First-principles data

HSE06-D3(BJ)//r2SCAN+rVV10 run on β-Si3N4(0001) with 6.0 NH2 and 6.0 NH per nm², reaction NH2* + H2O2 → OOH* + NH3 (surface group's replacement), 1.50 nm² cell (remark: not checked against measurements; a higher saddle may lie on the way; the saddle covers only part of the step) finished: E_a (from the adsorbed state) = 1.68 eV, E(TS) − E(separated reactants) = 1.04 eV, reverse barrier from the adsorbed products = 1.63 eV
rev-vdW-DF2//r2SCAN+rVV10 run on 2×1-reconstructed Ge(100) with each dimer atom terminated by one H, reaction Ge-H* + ZrCp(NMe2)3 → Ge-NMe2* + ZrH(C5H5)(NMe2)2 (ligand's swap with surface hydrogen), 1.28 nm² slab cell (remark: not checked against measurements; a lower path may exist) finished: activation barrier from the adsorbed state = 0.94 eV, apparent barrier referenced to separated reactants = 0.34 eV, reverse barrier from the adsorbed products = 0.07 eV, maximum uphill energy along the full pathway through desorption, from any state to any later one = 1.32 eV